Calculated properties

compound  space group  system  theory  lithium interstitial migration energy along the most favorable pathway [eV]
normal spinel MgAl2O4  -  ion: Li, by: interstitial, directions: 1  r2SCAN (on a learned potential's structures, which DFT didn't relax again where its forces were small, with any size correction from that potential's own relaxations)  0.72
orthorhombic Mg3Ge3V2O12  I212121, #24  ion: Li, by: interstitial, directions: 1  r2SCAN+U (on a learned potential's structures, which DFT didn't relax again where its forces were small, with any size correction from that potential's own relaxations)  3.24
scheelite-type CaMoO4  I41/a, #88  ion: Li, by: interstitial, directions: 1  r2SCAN (on a learned potential's structures, which DFT didn't relax again where its forces were small, with any size correction from that potential's own relaxations)  1.73
rhombohedral Mg3MoO6  R3, #146  ion: Li, by: interstitial, directions: 1  r2SCAN (on a learned potential's structures, which DFT didn't relax again where its forces were small, with any size correction from that potential's own relaxations)  0.98